Simulation summary

compound, space group, functional, mean distance from the Al site to its 7 nearest neighbours [Å]
La2AlLuO6, Pm, GGA-PBEsol, 2.260
Pd2PtAl2, C2, r²SCAN, 2.541